rutile GeO₂, Hg-for-Ge substitution (Hg_Ge), charge +1, spin 1/2, about D2h symmetry, nucleus: Hg with 6 O at 2.00 to 2.08 Å, part of the defect and with the most spin; r²SCAN on HSE06 geometries (remark: the isotropic part lacks core polarization); isotropic ¹⁹⁹Hg hyperfine coupling a: -722 MHz; axial ¹⁹⁹Hg hyperfine coupling b (A∥ = a + 2b): 136 MHz
monoclinic HfO₂ (space group P2₁/c), Hg-for-Hf substitution (Hg_Hf), charge -3, spin 1/2, about C1 symmetry, nucleus: Hg with 6 O at 2.28 to 2.59 Å, part of the defect and with the most spin; HSE06 (remark: this charge is never the stable one; the isotropic part lacks core polarization); isotropic ¹⁹⁹Hg hyperfine coupling a: 31831 MHz; axial ¹⁹⁹Hg hyperfine coupling b (A∥ = a + 2b): 13.4 MHz